Within rVV10, C6H4BrNO2 (#2) (pressurized to 1.5 GPa) is found to have a mean electron mass of 1.24 electron masses. GaAlAs2 (R3m) was studied in PBEsol, where its mean electron mass equals 0.06 electron masses. Within r2SCAN, C7H5BrSe2 (#4) is found to have a mean electron mass of 2.38 electron masses. As1 Co1 O4 (#12) was studied in PBEsol, where its mean electron mass equals 1.04 electron masses. C4H3BrN2 (#14) (pressurized to 2 GPa) was studied in r²SCAN+D4, where its mean electron mass equals 3.22 electron masses. C4H6Cl10Si4 (#2) was studied in HSE06+D3(BJ), where its mean electron mass equals 0.78 electron masses. Within MGGAC, Cd4 Ge1 O8 Si1 (#10) (+0.8% equibiaxial strain in (010)) is found to have a mean electron mass of 0.22 electron masses. Within PBEsol, a 2D sheet of Bi1 I1 O1 (+2.25% in-plane biaxial strain) is found to have a mean electron mass of 0.17 electron masses.